Calculated properties

ThO₂(111) in #225 / r²SCAN / surface energy 0.97 J m⁻²
NiGa5 in I4/mcm, (211) surface, no spin / r²SCAN / surface energy 0.83 J m⁻²